| crystal | space group | system | method | remark | result |
|---|---|---|---|---|---|
| FeCoAl2 | I41/amd | - | EAM (force field) | - | G_H 37.74 GPa; E_Hill 102.2 GPa; maximum phonon frequency at Γ (simulation cell) 344.7 cm⁻¹; energy difference ΔE with respect to the P4/mmm arrangement having 33% dissimilar-atom pairs -1.925 meV/atom; ν_H 0.354; speed of sound (longitudinal, polycrystalline) 5.607 km/s |
| Rh₂SrSiGe | #107 | - | SCAN | doubtful: it includes the strain energy of another functional's geometry | relative energy E_rel (reference: Cm structure) -1.69 meV/atom |
| Sb₂TeO₆ | #41 | - | r2SCAN meta-GGA | - | effective mass of electrons 0.49 m0 |
| CuO | Cmce | +1.5% shear strain between [010] and [100] | r²SCAN+rVV10 | - | mean NN distance 1.962 Å; shortest O–X distance (X in the first shell) 1.962 Å; maximum first-shell bond length around oxygen 1.966 Å |